ordered Sr₀.₇₅Ca₂.₂₅N₂ in #148 by r²SCAN+U → net magnetization 0.00 Bohr magnetons per atom
Th₅Pt₂In₄ in #55 by r2SCAN → formation energy per atom -0.75 eV atom⁻¹
ordered In₁.₅Ga₀.₅O₃ in #148 by HSE06 → formation energy per atom -1.69 eV atom⁻¹
HfPt5Sb2 in I4/mmm, (001) surface, slab: large by r2SCAN → r²SCAN adsorption energy of H 0.60 eV, OH adsorption energy using the regularized-restored SCAN (r²SCAN) functional 1.03 eV, r²SCAN adsorption energy difference ΔE_H − ΔE_OH -0.43 eV
(101̄) CaO₂ surface in #15 by r2SCAN → surface energy 0.55 J m-2
Ru₁₁TcO₄₇Br in #1, gap: HSE06, wavelength: 589, thickness: 500 by r²SCAN with independent particles and HSE06's gap, at long wavelengths → n(0) (IPA) 2.28, static birefringence Δn (IPA) 0.015
MgNiPt₄Zn₄ in #6 by r2SCAN → mean atomic volume 14.0 Å3/atom
(110) inverse spinel MgIn₂O₄ surface in #74 by r2SCAN → ionization energy 5.64 eV
(112̄1) LaPdIn surface in #189 by r2SCAN → surface energy 0.96 J m-2
Li₂ZnSiTe₂Se₂ in #7 by r²SCAN+rVV10 → net magnetization 0.00 Bohr magnetons per atom
(100) AcAsS surface in #62 by r2SCAN → ionization energy 5.23 eV
Cu₂Ga₂Te₃Se in #5 by r²SCAN+rVV10 → bulk modulus 61 GPa
Na₂SnS₃ in #12 by r²SCAN+rVV10 → mean atomic volume 20.8 Å3/atom
Rb₄Sc₁₄Se₁₄S₇ in #146 by r2SCAN → bulk modulus 41 GPa
(0001) TlGe₅₂Bi surface in #160 by r2SCAN → surface energy 1.05 J m-2
Pd₃Be₁₆Zn₅ in #215 by revTPSS → mean atomic volume 9.6 Å3/atom
Hg₂OCl in #2 by r²SCAN+rVV10 → density ρ 8.01 g cm⁻³, signed distance to the hull of all other phases (positive above) 52 meV/atom, atomization energy per atom 1.96 eV atom⁻¹ [experiment: Hg2OCl (terlinguaite, C2/c): density 9.31 g/cm³ (X-ray)]
Ti₅O₆ in #8 by r²SCAN+U → theoretical VBM–CBM gap 0.48 eV
Li3Cu(C6H4O3N)4·4H2O in P1 by DD-r²SCANH with spin-orbit coupling → theoretical VBM–CBM gap 3.82 eV
LiWP in #129 by r2SCAN → net magnetization 0.00 Bohr magnetons per atom
CoCuGa2Ge in P3m1 by r2SCAN → mean atomic volume 14.1 Å3/atom
Y₂Si₃O₃N₄ in #113 by r2SCAN → density ρ 4.30 g cm⁻³, signed distance to the hull of all other phases (positive above) 26 meV/atom, atomization energy per atom 6.50 eV atom⁻¹
Ti₅N₄ in #164 by r2SCAN → net magnetization 0.00 Bohr magnetons per atom
Sr₅Bi₃ in #193 by r²SCAN+rVV10 → bulk modulus 31 GPa
(0001) Ba₆Pd₅ surface in #148 by r2SCAN → work function Φ 2.16 eV
(0001) Cu₂SiO₃ surface in #147 by r2SCAN → ionization energy 5.46 eV
LaBS₃ in #33 by r2SCAN → net magnetization 0.00 Bohr magnetons per atom
ordered W₀.₂₅Mo₀.₇₅N in #186, nonmagnetic calculation by r2SCAN → theoretical VBM–CBM gap 0.00 eV
Nb₁₅MoCo₁₆Ge₁₂Si₄ in #217 by r2SCAN → G 110 GPa, elastic modulus (E) 278 GPa
Li₂Zr₃N₄ in #166 by r2SCAN → net magnetization 0.00 Bohr magnetons per atom
BaMn₄FeGe₂Sb in #123 by r2SCAN → mean atomic volume 19.9 Å3/atom
(101) BaLa₂ZnO₅ surface in #140 by r2SCAN → surface energy 1.04 J m-2